Simulation summary

1. Ba3 F10 Nb1 in Cmcm, #63: r²SCAN Δa/a (%) per 1% ΔV/V 0.33, relative change in lattice constant b (%) for a volume expansion of 1% 0.40, Δc/c (%) per 1% ΔV/V 0.27
2. Be1 Mg1 Se2 in I-42d, #122: r²SCAN Δa/a (%) per 1% ΔV/V 0.27, Δc/c (%) per 1% ΔV/V 0.45
3. β-GaS in P63/mmc: r²SCAN+rVV10 Δa/a (%) per 1% ΔV/V 0.12, Δc/c (%) per 1% ΔV/V 0.76
4. B6 Ba1 Ni12 in R-3m, #166: r²SCAN Δa/a (%) per 1% ΔV/V 0.33, Δc/c (%) per 1% ΔV/V 0.35
5. NbPd2 in Immm: r²SCAN Δa/a (%) per 1% ΔV/V 0.43, relative change in lattice constant b (%) for a volume expansion of 1% 0.22, Δc/c (%) per 1% ΔV/V 0.35
6. Cu2 Hg1 S2 Se2 Si1 in Fmm2, #42: r²SCAN Δa/a (%) per 1% ΔV/V 0.36, relative change in lattice constant b (%) for a volume expansion of 1% 0.27, Δc/c (%) per 1% ΔV/V 0.37
7. Ge1 Pt3 in I4/mcm, #140: r²SCAN Δa/a (%) per 1% ΔV/V 0.39, Δc/c (%) per 1% ΔV/V 0.23
8. Ba2 O5 Sc2 in Pbam, #55: r²SCAN Δa/a (%) per 1% ΔV/V 0.37, relative change in lattice constant b (%) for a volume expansion of 1% 0.37, Δc/c (%) per 1% ΔV/V 0.26
9. HoCrTeO6 in P-31c: r²SCAN+U Δa/a (%) per 1% ΔV/V 0.23, Δc/c (%) per 1% ΔV/V 0.54
10. Ba1 Mn2 Nd2 O7 in I4/mmm, #139: r²SCAN+U Δa/a (%) per 1% ΔV/V 0.35, Δc/c (%) per 1% ΔV/V 0.31
11. Ga3 Pd7 in C2/m, #12: r²SCAN Δa/a (%) per 1% ΔV/V 0.32, relative change in lattice constant b (%) for a volume expansion of 1% 0.26, Δc/c (%) per 1% ΔV/V 0.42
12. Hf2S in P63/mmc: r²SCAN Δa/a (%) per 1% ΔV/V 0.38, Δc/c (%) per 1% ΔV/V 0.24
13. Sr2CoO4 in I4/mmm: r²SCAN+U Δa/a (%) per 1% ΔV/V 0.38, Δc/c (%) per 1% ΔV/V 0.25
14. Al4 Ba1 Ca1 O8 in Imm2, #44: r²SCAN Δa/a (%) per 1% ΔV/V 0.40, relative change in lattice constant b (%) for a volume expansion of 1% 0.26, Δc/c (%) per 1% ΔV/V 0.34
15. Ga2CrS4 in P-1: r²SCAN+rVV10 Δa/a (%) per 1% ΔV/V 0.18, relative change in lattice constant b (%) for a volume expansion of 1% 0.23, Δc/c (%) per 1% ΔV/V 0.57
16. Sb1 Y1 Zr1 in I4/mmm, #139: r²SCAN+rVV10 Δa/a (%) per 1% ΔV/V 0.34, Δc/c (%) per 1% ΔV/V 0.31
17. LaZn2 in Imma: r²SCAN Δa/a (%) per 1% ΔV/V 0.17, relative change in lattice constant b (%) for a volume expansion of 1% 0.08, Δc/c (%) per 1% ΔV/V 0.76
18. N4 Sr3 W1 in Pmn21, #31: r²SCAN Δa/a (%) per 1% ΔV/V 0.15, relative change in lattice constant b (%) for a volume expansion of 1% 0.15, Δc/c (%) per 1% ΔV/V 0.69
19. Ba1 Ir2 P2 in I4/mmm, #139: r²SCAN Δa/a (%) per 1% ΔV/V 0.20, Δc/c (%) per 1% ΔV/V 0.61
20. Ga1 Mn1 Ni2 in I4/mmm, #139: r²SCAN Δa/a (%) per 1% ΔV/V 0.42, Δc/c (%) per 1% ΔV/V 0.17
21. Ba1 Se4 Si1 Sr1 in P21/m, #11: r²SCAN+rVV10 Δa/a (%) per 1% ΔV/V 0.44, relative change in lattice constant b (%) for a volume expansion of 1% 0.34, Δc/c (%) per 1% ΔV/V 0.18
22. La3 Nb1 O7 in Cmcm, #63: r²SCAN Δa/a (%) per 1% ΔV/V 0.14, relative change in lattice constant b (%) for a volume expansion of 1% 0.54, Δc/c (%) per 1% ΔV/V 0.31
23. alpha-quartz SiO2: r²SCAN Δa/a (%) per 1% ΔV/V 0.36, Δc/c (%) per 1% ΔV/V 0.27
24. B1 F5 V1 in C2/c, #15: r²SCAN+U Δa/a (%) per 1% ΔV/V 0.20, relative change in lattice constant b (%) for a volume expansion of 1% 0.62, Δc/c (%) per 1% ΔV/V 0.28